Simulation summary

* tantalum tungsten sulfide (TaWS4) [Cm]: rev-vdW-DF2 density of states within about 0.2 eV of the Fermi level 0.413 states/eV per atom
* lutetium diboride, film with its surfaces parallel to the (11-20) planes, about 10 Å thick, with zirconium in place of the outermost lutetium: LDA density of states within about 0.2 eV of the Fermi level 0.438 states/eV per atom
* L12 Fe3Pt [Pm-3m]: r2SCAN density of states within about 0.2 eV of the Fermi level 0.955 states/eV per atom, mean Fermi velocity 3.282 10⁵ m/s, spin polarisation near the Fermi level -72.98 %, largest spin moment on one atom 2.963 μB; vs lab value: ordered moment 2.7 μB (Cu3Au type, for Fe, 4.2 K, atomically ordered)
* Pd2SnGe [Pmn21]: PBEsol density of states within about 0.2 eV of the Fermi level 0.235 states/eV per atom
* Pt-Cu compound PtCu4 [Immm], (001) facet, film 13.0 angstroms in thickness: PBE density of states within about 0.2 eV of the Fermi level 0.380 states/eV per atom
* MoW5 [Cmmm], (010) surface, 6.7 Å film: LDA density of states within about 0.2 eV of the Fermi level 0.874 states/eV per atom
* Hf-Zr-Cu compound HfZrCu [I4mm], (100) facet, film 6.3 angstroms in thickness: PBEsol density of states within about 0.2 eV of the Fermi level 1.243 states/eV per atom
* L10 NiFe (110) [P4/mmm], film 3.5 angstroms in thickness: PBEsol density of states within about 0.2 eV of the Fermi level 1.031 states/eV per atom, spin polarisation near the Fermi level -63.38 %, largest spin moment on one atom 2.859 μB
* ordered CdS0.75Te0.25 (11-20) [R-3m], film 5.8 angstroms in thickness: r2SCAN density of states within about 0.2 eV of the Fermi level 0.352 states/eV per atom
* dihafnium sulfide [P63/mmc]: revPBE density of states within about 0.2 eV of the Fermi level 0.434 states/eV per atom
* PdTe2 [P-3m1], (11-20) surface, 10.1 Å film: PBE density of states within about 0.2 eV of the Fermi level 0.452 states/eV per atom
* GeSi4C [Imm2], (010) surface, 3.6 Å film: PBE density of states within about 0.2 eV of the Fermi level 0.366 states/eV per atom
* lithium calcium magnesium silicide (Li4CaMgSi2) [R3m]: PBEsol density of states within about 0.2 eV of the Fermi level 0.158 states/eV per atom, shear modulus (Hill average) 17.57 GPa, Young's modulus (Hill average) 43.42 GPa, elastic constant C11 88.16 GPa, elastic constant C12 13.86 GPa, elastic constant C13 25.20 GPa
* WGeSi [Cmcm]: PBEsol density of states within about 0.2 eV of the Fermi level 0.159 states/eV per atom
* rock-salt scandium monosulphide (110), film 14.6 angstroms in thickness: PBEsol density of states within about 0.2 eV of the Fermi level 0.568 states/eV per atom
* TiMoSi4 [F222]: LDA density of states within about 0.2 eV of the Fermi level 0.339 states/eV per atom
* titanium ruthenium oxide (TiRuO4) [Cmmm]: r2SCAN+D3(BJ) density of states within about 0.2 eV of the Fermi level 0.391 states/eV per atom, spin polarisation near the Fermi level -89.66 %, largest spin moment on one atom 1.139 μB
* strontium iron arsenide (101) [I4/mmm], film 11.3 angstroms in thickness: PBEsol (remark: doubtful) density of states within about 0.2 eV of the Fermi level 1.147 states/eV per atom
* Ti2NO [R-3m]: BLYP density of states within about 0.2 eV of the Fermi level 0.411 states/eV per atom, mean Fermi velocity 5.225 10⁵ m/s
* Mn-Co-Pd-Ni compound MnCoPdNi [Pmm2], (110) facet, film 6.4 angstroms in thickness: PBEsol density of states within about 0.2 eV of the Fermi level 0.956 states/eV per atom, spin polarisation near the Fermi level -61.57 %, largest spin moment on one atom 3.732 μB
* Ba2InBi [Amm2], (110) surface, 3.6 Å film: revPBE density of states within about 0.2 eV of the Fermi level 0.807 states/eV per atom
* Zr-Ir compound ZrIr3, film with its surfaces parallel to the (111) planes, about 9 Å thick, with aluminum in place of the outermost iridium: PBEsol density of states within about 0.2 eV of the Fermi level 0.540 states/eV per atom
* ordered PtGe0.5Si0.5 [P21/m]: AM05 density of states within about 0.2 eV of the Fermi level 0.266 states/eV per atom
* Nb-Al compound NbAl [P-6m2], (11-20) facet, film 5.9 angstroms in thickness: PBE (remark: doubtful) density of states within about 0.2 eV of the Fermi level 0.813 states/eV per atom
* Nb2Cr2CN (110) [P4mm], film 4.3 angstroms in thickness: optB88-vdW (remark: doubtful) density of states within about 0.2 eV of the Fermi level 0.566 states/eV per atom
* HfTiN2 [P4/mmm], (110) surface, 8.8 Å film: PBEsol density of states within about 0.2 eV of the Fermi level 0.502 states/eV per atom
* Co-Ag-Cu compound CoAgCu [I4mm], (110) facet, film 7.4 angstroms in thickness: LDA density of states within about 0.2 eV of the Fermi level 0.994 states/eV per atom, spin polarisation near the Fermi level -70.99 %, largest spin moment on one atom 1.678 μB
* hcp Fe [P63/mmc]: LDA (VWN) density of states within about 0.2 eV of the Fermi level 1.178 states/eV per atom, mean Fermi velocity 3.725 10⁵ m/s
* Rh-Co compound RhCo [Pmmn]: r2SCAN density of states within about 0.2 eV of the Fermi level 0.890 states/eV per atom, mean Fermi velocity 3.266 10⁵ m/s, spin polarisation near the Fermi level -19.84 %, largest spin moment on one atom 1.994 μB
* L10 PdNi [P4/mmm], (110) surface, 11.3 Å film: RPBE density of states within about 0.2 eV of the Fermi level 1.646 states/eV per atom, spin polarisation near the Fermi level -80.44 %, largest spin moment on one atom 0.942 μB
* actinium (110) [Fm-3m], film 7.8 angstroms in thickness: LDA (remark: doubtful) density of states within about 0.2 eV of the Fermi level 1.865 states/eV per atom
* Ni-Cu-Al compound NiCuAl2 [P4/mmm], (110) facet, film 10.2 angstroms in thickness: LDA density of states within about 0.2 eV of the Fermi level 0.333 states/eV per atom